At the DFT (r2SCAN) level, tetragonal Pt3Rh4V (I4/mmm) shows a nearest neighbours (Rh–Pt) of 2.65 Å, a nearest neighbours (V–Rh) of 2.65 Å and a nearest neighbours (Pt–Pt) of 2.72 Å.